| Crystal | Method | Remark | Reaction energy to form it from the gases CH4, H2O and H2 [eV] |
|---|---|---|---|
| CC(O)CHC(O)O/Pt(111) adsorption system | rev-vdW-DF2 | this method missed its lab check | 6.95 |